Simulation summary

| formula | space group | theory | result |
|---|---|---|---|
| MgRuIrSi | F-43m, no. 216 | r2SCAN | unscreened intraband plasma energy 6.64 eV; energy of the lowest plasmon mode 21.06 eV; absorptance averaged over the solar spectrum in the opaque limit 43 %; visible light transmission (VLT) through a 10 nm film 40 %; interband ε2 averaged over 800–2500 nm 4.6 |
| CoPtSi4 | P4/mmm | r2SCAN | unscreened intraband plasma energy 5.12 eV; smallest eigenvalue of the unscreened plasma frequency tensor 4.58 eV; energy of the lowest plasmon mode 20.86 eV; absorptance averaged over the solar spectrum in the opaque limit 48 %; visible light transmission (VLT) through a 10 nm film 46 %; spectral width of the indefinite-permittivity range 0.00 eV |
| ZnGa3Al3 | P63/m, no. 176 | r2SCAN | unscreened intraband plasma energy 10.49 eV; smallest eigenvalue of the unscreened plasma frequency tensor 10.42 eV; energy of the lowest plasmon mode 14.39 eV; localised surface plasmon Q factor (−ε1/ε2) for 633 nm light 6.9; absorptance averaged over the solar spectrum in the opaque limit 4 %; visible light transmission (VLT) through a 10 nm film 9 % |
| TiPd5Al | P4/mmm, no. 123 | r2SCAN | unscreened intraband plasma energy 3.80 eV; smallest eigenvalue of the unscreened plasma frequency tensor 3.18 eV; energy of the lowest plasmon mode 9.10 eV; absorptance averaged over the solar spectrum in the opaque limit 41 %; visible light transmission (VLT) through a 10 nm film 8 %; spectral width of the indefinite-permittivity range 0.00 eV |
| CuAmOS | P4/nmm, no. 129 | r2SCAN | unscreened intraband plasma energy 0.87 eV; smallest eigenvalue of the unscreened plasma frequency tensor 0.66 eV; energy of the lowest plasmon mode 16.08 eV; absorptance averaged over the solar spectrum in the opaque limit 77 %; visible light transmission (VLT) through a 10 nm film 77 %; spectral width of the indefinite-permittivity range 0.00 eV |
| Hf2Zn2In | P4/mbm, no. 127 | r2SCAN | unscreened intraband plasma energy 3.28 eV; smallest eigenvalue of the unscreened plasma frequency tensor 2.99 eV; energy of the lowest plasmon mode 14.83 eV; absorptance averaged over the solar spectrum in the opaque limit 47 %; visible light transmission (VLT) through a 10 nm film 23 %; spectral width of the indefinite-permittivity range 0.00 eV |
| B27 iron monoboride | - | r2SCAN | unscreened intraband plasma energy 3.16 eV; localised surface plasmon Q factor (−ε1/ε2) for 633 nm light 0.00; absorptance averaged over the solar spectrum in the opaque limit 43 %; visible light transmission (VLT) through a 10 nm film 23 %; interband ε2 averaged over 800–2500 nm 41 |
| Sr2PdCu3Sn4 | P-4m2 | r2SCAN | unscreened intraband plasma energy 5.21 eV; smallest eigenvalue of the unscreened plasma frequency tensor 3.24 eV; energy of the lowest plasmon mode 12.21 eV; localised surface plasmon Q factor (−ε1/ε2) for 633 nm light 0.98; absorptance averaged over the solar spectrum in the opaque limit 35 %; visible light transmission (VLT) through a 10 nm film 48 % |